Simulation summary

Calculations on gaseous Ti(CF3)4⁺ (doublet, in loosely held pieces, cation of: tetrakis(trifluoromethyl)titanium) with ωB97X-D3(BJ) (remark: DFT may falsely share the charge between the ion's pieces) yield a net atomic charge of titanium in the Hirshfeld scheme of 0.51 e and a Hirshfeld spin population on the Ti atom of 0.75.
With r²SCAN with HSE06 band edges, we obtain for Cu$_{\mathrm{Hf}}$ in ordered Hf$_{0.5}$Zr$_{0.5}$O$_2$ in Cmmm (remark: this method missed its lab check on levels) an E$_{ZPL}$ (electron capture, initial charge -1) of 3.46 eV, a Franck–Condon shift for electron capture at charge -1 of 0.90 eV, an average phonon energy for electron capture in charge state -1 of 66 meV, a Huang–Rhys factor (lower bound) for electron capture in the -1 charge state of 13.6, a classical NMP barrier (e⁻ capture, initial charge state -1) of 1.82 eV and an emission FWHM at 300 K for electron capture in charge state -1 of 0.62 eV.
With optB88-vdW//rev-vdW-DF2, we obtain for the reaction SiH$_2$I$_2$* → SiHI$_2$* + H* on Ni-terminated δ-Ni$_2$Si(100) (axes b < a < c) precovered with 2.9 PF$_3$ per nm² (simulation cell of 1.05 nm² in the surface plane) (remark: the same calculation in rev-vdW-DF2 missed its lab check on clean surfaces' barriers; the layer rearranges into a higher form than its reference, and a lower one may exist; a pose with a barely broken bond is lower; an adsorbate has partly split; an adsorbed state may be short-lived; it may split as it lands) a reaction barrier measured from the adsorbed reactant of 0.13 eV.
With TASK on r²SCAN geometries, we obtain for MgZnO$_2$ in space group Pmc2₁ doped to 1.3×10²¹ cm⁻³ with Si on the Mg sublattice (6.25% of sites) (ordered alloy supercell, periodic charge-neutral doping, pristine r2SCAN lattice constants, SOC not included) (remark: not checked against measurements) a band velocity at the Fermi surface normalized to the undoped band's (corrected for the dopant array's band folding) of 0.99, a band-unfolding weight on the Fermi surface of 87 %, a site-projected band weight on Si (Fermi surface) of 1.6 % and a percentage contribution of the replaced atom to the undoped band at the Fermi level of 0.4 %.
With HSE06, we obtain for interstitial H near the interface of Al2O3 on cation-terminated In0.5Ga0.5As(001) (0.1 Å into the amorphous Al2O3 from interface 1, the upper cation-terminated (001) face of In0.5Ga0.5As against Al2O3, bonded to 1 O at charge +1, bonded to 1 O at charge -1) (remark: one site in one model; the H stays a proton, with its electrons on the stack's own atoms; this method missed its lab check) a Fermi contact coupling of 115In at the atom carrying the most spin, charge state 0 of 6141.7 MHz.
With HSE06 on r²SCAN geometries, we obtain for an O atom (bonded to 1 Ga and 3 Zn; 3.36 Å from the defect) at an O vacancy (charge +2; the missing O was bonded to 1 Ga and 2 Zn; nearest metals Zn at 1.9 Å, Ga at 2.4 Å, Zn at 2.4 Å, Ga at 2.7 Å and Zn at 2.8 Å) in Ga-Zn-O in the amorphous phase (Ga:Zn at. ratio 1:1) (remark: such values missed their lab check; a learned potential made the glass) a ¹⁷O quadrupolar coupling constant C_Q of -1.38 MHz.
With optB86b-vdW on r²SCAN geometries, we obtain for interstitial Fe in CoSi2 in Fm-3m (remark: not checked against measurements) a solution energy of Fe relative to bulk Fe of -0.70 eV.
Calculations on a Zn atom (neighbours O at 1.89, 2.04 and 2.06 Å; H at 1.66 Å; nearest metal Zn at 2.68 Å; 1.66 Å from the defect) at an O vacancy holding one H (charge +1; as H on metal; the missing O was bonded to 4 Zn; nearest metals Zn at 2.0 Å, Zn at 2.0 Å, Zn at 2.9 Å, Zn at 2.9 Å and Zn at 3.3 Å) in non-crystalline In–Ga–Zn oxide with [In]:[Ga]:[Zn] = 1:3:6 with HSE06 on r²SCAN geometries (remark: such values missed their lab check; a learned potential made the glass; the sign means little, as η is near 1) yield a ⁶⁷Zn NQCC (C_Q) of 18.4 MHz and an EFG tensor asymmetry of 0.96.
With r²SCAN+rVV10, we obtain for the reaction Ga(C2H5)3(g) + NH2* → NH(Ga(C2H5)2)* + C2H6(g) (exchange with a surface group; the two bonds swap partners) at a surface In atom on otherwise H-terminated InN(0001) (H-covered to 0.75 monolayer, next to an H-covered In, 1.30 nm² periodic surface cell) (remark: the saddle covers only a later part of the step; the surface rearranged as it relaxed) a zero-point vibrational correction to E$_a$, from the start of the path of -0.18 eV and a ZPE contribution to the saddle-point energy relative to the separated reactants of -0.14 eV.
Calculations on HBr on Ge(100)-(2×1) where every dimer carries one SH on one atom and one H on the other, the SH always on the same side of the row (molecular adsorption, coverage 0.78 nm⁻²) with rev-vdW-DF2//r²SCAN+rVV10 (remark: not checked against measurements) yield an E$_{ads}$ (negative for stable adsorption) of -0.33 eV.
Calculations on a Ga atom (bonded to 4 O at 1.83 to 1.88 Å) (the lower in coupling of 2 such) in amorphous In-Ga-Zn oxide (In:Ga:Zn = 1:2:1) (defect-free, quenched sample 6) with LAK on r²SCAN geometries (remark: such values missed their lab check; a learned potential made the glass) yield a nuclear quadrupole coupling constant C_Q of ⁷¹Ga of -9.6 MHz.
Calculations on the reaction Mo(CH2CHCH2)Cp(CO)2* → Mo(CH2CHCH2)(CO)2* + (Cp)* on Mo(110) precovered with 9.1 NH per nm² (simulation cell of 1.75 nm² in the surface plane) with harmonic transition-state theory on r²SCAN+rVV10//rev-vdW-DF2 (remark: the same calculation in rev-vdW-DF2 missed its lab check on clean surfaces' barriers; the layer has a lower arrangement that the search missed; the layer rearranges into a higher form than its reference, and a lower one may exist; a lower path may have been missed; may be too fast, as any rise to the separated fragments isn't counted; DFT didn't follow the whole path) yield a log10 of the rate constant of the forward reaction in s⁻¹ at 200 °C of -17.1, a log10 of the rate constant of the forward reaction in s⁻¹ at 300 °C of -11.6, a log10 of the rate constant of the forward reaction in s⁻¹ at 400 °C of -7.8 and a log10 of the reactive sticking probability at 300 °C, assuming no blocking by the layer of -1.0.
Calculations on the reaction Al(N(CH3)2)3I* → Al(N(CH3)2)2I* + N(CH3)2* on Al/Cu-terminated θ-CuAl2(101) with rev-vdW-DF2 yield a r(Al···N) of the scissile bond in the transition structure of 2.67 angstrom, an imaginary frequency of the transition state (magnitude, rigid slab) of 88 1/cm, a transition-state net Bader charge of the adsorbate of -1.21 e and a zero-point energy correction to the forward activation energy of -0.02 eV.
With r²SCAN ΔSCF on r²SCAN+rVV10 geometries, we obtain for a surface N atom (bonded to 3 Al, and to C of the adsorbate; 0.2 Å above the adsorbate-free surface's top heavy atom) beside intact adsorbed hexafluoroacetylacetone (enol) on clean AlN(10-10) (coverage = 1.08/nm2) (remark: its lab check passed, but had no case like this; at best metastable, as a reacted form is lower) a BE(N 1s) relative to E$_{vac}$ of the surface prior to adsorption (single-line experimental calibration) of 402.65 eV, a N 1s core-level shift with respect to the substrate line of 1.54 eV, an initial-state contribution to the substrate-referenced nitrogen 1s binding-energy shift of 1.31 eV and a N 1s XPS shift due to final-state effects, measured from the substrate's own peak of 0.23 eV.
Calculations on the (Cl$_{\mathrm{C}}$–Al$_{\mathrm{Si}}$) defect complex in 4H-carborundum (4H polytype, charge +1, spin 1/2, on the hexagonal site of C and the hexagonal site of Si, about Cs symmetry, nucleus: Cl with 3 Si at 2.24 to 2.48 Å and 1 Al at 2.30 Å, part of the defect, 2.48 Å from the atom with the most spin) with r²SCAN on HSE06 geometries yield a ³⁵Cl nuclear quadrupole coupling constant e²qQ/h of 12.1 MHz and an integrated spin magnetization in the atom's Voronoi volume of 0.020 electrons.
Calculations on a gain peak (mostly the antisymmetric deformation of CH3 bonded to N; the higher in wavenumber of 2 such) in the infrared difference spectrum (after less before, reacting groups only, field normal to the surface, 20 cm-1 line width) of the step SiMe3(NMe2) → SiMe3* + NMe2* on bare m-ZrO$_2$(-111) (lateral cell size 1.3 nm²) with r²SCAN+rVV10 (remark: such values missed their lab check in r2SCAN+rVV10; the product may have lower forms) yield an ω$_{harm}$ of 1543 1/cm.
With optB86b-vdW on r²SCAN geometries, we obtain for interstitial V in RuSi in Pm-3m (remark: not checked against measurements; the lone guest isn't fully relaxed; it pushes an atom of Si off its site) a solution energy of V relative to bulk V of 6.34 eV.
With HSE06 on r²SCAN geometries, we obtain for a Ga atom (bonded to 4 O; 3.96 Å from the defect) at an O vacancy (charge +2; the missing O was bonded to 3 Ga; nearest metals Ga at 2.1 Å, Ga at 2.3 Å, Ga at 2.7 Å, Ga at 2.7 Å and Ga at 3.8 Å) in In-Ga-O in the amorphous phase (In:Ga at. ratio 1:5) (remark: such values missed their lab check; a learned potential made the glass) a nuclear quadrupole coupling constant C_Q of ⁷¹Ga of 32.8 MHz.
With r²SCAN with semicore states, we obtain for an O atom (bonded to 2 In and 1 Zn at 1.98 to 2.11 Å) in non-crystalline In–Ga–Zn oxide with [In]:[Ga]:[Zn] = 2:3:1 (pristine structure from quench run 8) (remark: such values missed their lab check; a learned potential made the glass; the sign means little, as η is near 1) a ¹⁷O quadrupolar coupling constant C_Q of 5.13 MHz.
With HISS + transition-state theory with a kT/h prefactor, we obtain for an N vacancy near the interface of SiO2 on the polar faces of GaN (5.9 Å into the GaN from interface 2, the N face, (000-1), of GaN against SiO2, total charge +1, reaction: the N vacancy + H2 → 2 H on its cations) (remark: one path at one site in one model; the H2 is bound to the site; not checked against measurements) a log10 of the ZPE-corrected reverse rate constant in s⁻¹ at 125 °C of -14.6 and a log10 of the ZPE-corrected reverse rate constant in s⁻¹ at 400 °C of -3.1.
With r²SCAN with half a core hole, we obtain for an O atom (neighbours Ga at 1.87 Å (which has 4 O), In at 2.22 Å (5 O), In at 2.22 Å (5 O), In at 2.23 Å (6 O)) in non-crystalline In–Ga–Zn oxide with [In]:[Ga]:[Zn] = 2:1:3 (melt-quench model no. 3, without defects, 1 eV smearing, energy calibration from the experimental ZnO peak position) (remark: not checked against measurements; a learned potential made the glass) an O K-edge absorption cross section at the 1st of 4 peaks of 0.94 Mb, a maximum cross-section σ$_{max}$ of O K-edge absorption peak 2 of 4 of 1.03 Mb, an oxygen K-edge X-ray absorption cross section at peak 3 of 4 of 0.90 Mb and an O K-edge absorption cross section at the 4th of 4 peaks of 0.45 Mb.
Calculations on an unsupported nanowire of diameter 0.44 nm with its axis along [110], made of Al3 Ru2 in I4/mmm (modeled as a periodic Al$_3$Ru$_2$ cell of 5 atoms) with PBEsol on rescaled r²SCAN geometries (remark: not checked against measurements) yield an energy per atom relative to the bulk crystal at 0 K of 2.009 eV/atom and an excess energy normalized by the nominal surface area at 0 K of 2.65 J m⁻².
With BEEF-vdW on rev-vdW-DF2 geometries, we obtain for an ordered monolayer of the phosphonic acid C18H39O3P (R-PO(OH)2 → RPO3H* + ½ H2, R = octadecyl) on bare WC(0001), ending in W (3.9 molecules per square nanometre, with 2 in the computational cell) (remark: not checked against measurements) an energy of reaction per attached molecule starting from the unfunctionalised substrate and the gas (negative if downhill) of -3.26 eV and a Φ$_{bare}$ of 5.11 eV.
Calculations on gaseous Hf(SMe)4 (name: tetrakis(methanethiolato)hafnium) with G0W0@ωB97X-D3(BJ)//ωB97X-D3(BJ) (remark: not checked against measurements) yield an E$_B$ of occupied level 1 (numbered from the HOMO, degenerate levels grouped) of 9.0 eV, an E$_B$ of occupied level 2 (numbered from the HOMO, degenerate levels grouped) of 9.4 eV, an E$_B$ of occupied level 3 (numbered from the HOMO, degenerate levels grouped) of 10.1 eV, an E$_B$ of occupied level 4 (numbered from the HOMO, degenerate levels grouped) of 10.4 eV, an E$_B$ of occupied level 5 (numbered from the HOMO, degenerate levels grouped) of 12.7 eV and an E$_B$ of occupied level 6 (numbered from the HOMO, degenerate levels grouped) of 15.1 eV.
With G0W0@ωB97X-D3(BJ)//ωB97X-D3(BJ), we obtain for gaseous Ga(OiPr) (name: isopropoxogallium) (remark: not checked against measurements) an E$_B$ of occupied level 8 (numbered from the HOMO, degenerate levels grouped) of 15.6 eV, an E$_B$ of occupied level 9 (numbered from the HOMO, degenerate levels grouped) of 16.1 eV, an E$_B$ of occupied level 10 (numbered from the HOMO, degenerate levels grouped) of 19.3 eV, an E$_B$ of occupied level 11 (numbered from the HOMO, degenerate levels grouped) of 22.5 eV, an E$_B$ of occupied level 12 (numbered from the HOMO, degenerate levels grouped) of 24.3 eV and an E$_B$ of occupied level 13 (numbered from the HOMO, degenerate levels grouped) of 25.7 eV.
With r²SCAN+rVV10, we obtain for the band of the O-H stretch of weakly hydrogen-bonded OH bonded to Si (3 modes per cell) at the reacting site before the step Mg-O-H* + HfCl4 → Mg-O-HfCl3* + HCl (earlier: MgCp2 binds at O-H and loses Cp as CpH, then H2O replaces the grafted group's Cp with OH, releasing CpH) on α-cristobalite SiO$_2$(101) surface with 4.9 single silanol groups per nm² (lateral cell size 1.6 nm²) (remark: not checked against measurements; other bonds also changed, which the equation doesn't show) an infrared band strength per cell for out-of-plane polarisation of 27 km/mol.
With G0W0@ωB97X-D3(BJ)//ωB97X-D3(BJ), we obtain for gaseous PtOBr2 (name: dibromooxoplatinum) (remark: not checked against measurements; a ground state's spin is unsure) an E$_B$ of occupied level 19 (numbered from the HOMO, degenerate levels grouped) of 15.0 eV, an E$_B$ of occupied level 20 (numbered from the HOMO, degenerate levels grouped) of 16.0 eV, an E$_B$ of occupied level 21 (numbered from the HOMO, degenerate levels grouped) of 16.5 eV, an E$_B$ of occupied level 22 (numbered from the HOMO, degenerate levels grouped) of 16.7 eV, an E$_B$ of occupied level 23 (numbered from the HOMO, degenerate levels grouped) of 16.9 eV and an E$_B$ of occupied level 24 (numbered from the HOMO, degenerate levels grouped) of 24.4 eV.
Calculations on an O atom (neighbours Ga at 1.96 Å (which has 5 O), In at 2.08 Å (6 O), In at 2.08 Å (5 O); 2.61 Å from the defect) at an O vacancy holding one H (charge +1; as H on metal; the missing O was bonded to 4 In; nearest metals In at 2.2 Å, In at 2.2 Å, In at 2.4 Å, In at 2.6 Å and In at 3.6 Å) in amorphous In-Ga oxide (In:Ga = 2:1) with r2SCAN (remark: such values missed their lab check; a learned potential made the glass) yield a ¹⁷O quadrupolar coupling constant C_Q of 5.07 MHz and an EFG tensor asymmetry of 0.10.
Calculations on a Zn atom (bonded to 4 O; 3.67 Å from the defect) at an O vacancy holding two H (charge 0; as two H on metals; the missing O was bonded to 3 In and 1 Zn; nearest metals In at 2.0 Å, In at 2.1 Å, In at 2.4 Å, Zn at 2.7 Å and In at 3.3 Å) in In-Zn-O in the amorphous phase (In:Zn at. ratio 2:1) with r2SCAN (remark: such values missed their lab check; a learned potential made the glass) yield a ⁶⁷Zn NQCC (C_Q) of 23.6 MHz and an EFG tensor asymmetry of 0.18.
Calculations on Sn:HfO$_2$ in the antipolar Pbca phase, 6.25 cation% Sn (-2% biaxial strain relative to the polar phase's (111) plane, lowest-energy orientation for this phase, one Hf$_{30}$Sn$_2$O$_{64}$ SQS cell) with r2SCAN (remark: not checked against measurements) yield a ΔE relative to the polar Pca2_1 film of -24.2 meV per formula unit.
With r2SCAN, we obtain for F at a vacancy trap on the V sublattice of VC (vanadium(IV) carbide) in Fm-3m (F at V vacancy, 5 V and 10 C neighbours, host C displaced off lattice sites, vacancy formation included, F from HF releasing H$_2$, elemental V reference) (remark: not checked against measurements; run without spin, though r2SCAN would give the crystal moments) an E$_{sol}$ (no ZPE) of 3.75 eV and a heat of solution with zero-point correction of 3.69 eV.
With harmonic transition-state theory on rev-vdW-DF2, we obtain for the elementary step O$_3$(ad) → O$_2$(ad) + O(ad) on acac-modified Ir(111) (ligand density 1.9 nm⁻²) (1.61 nm² cell, acac: acetylacetonate) (remark: this method missed its lab check on clean surfaces' barriers; no saddle was found on the path) a log10 of the reactive sticking probability at 300 °C, assuming no blocking by the layer of 0.0.